| crystal | space group | case | functional | remark | net spin moment [μB per atom] | experimental value |
|---|---|---|---|---|---|---|
| antiperovskite Mn3InN | Pm-3m | - | hybrid DFT (HSE06) | - | 2.57 | saturation moment per atom 0.618 μB (perovskite, ferromagnetic, per Mn atom) |
| NiCuGe₃O₈ | Cm, no. 8 | -0.75% biaxial strain in the (100) plane | DFT (PBEsol) | doubtful: two programs disagree under PBEsol | 0.23 | - |
| VBaO₂H | P4/mmm, no. 123 | - | SOGGA | - | 0.36 | - |
| Cu3Au-type Ni₃Mn | - | +2% uniaxial strain along [001], other dimensions held | r2SCAN+rVV10 | - | 1.39 | unstrained Ni3Mn (Cu3Au type, Pm-3m): saturation moment per atom 1.1 μB (0 K, ordered state) |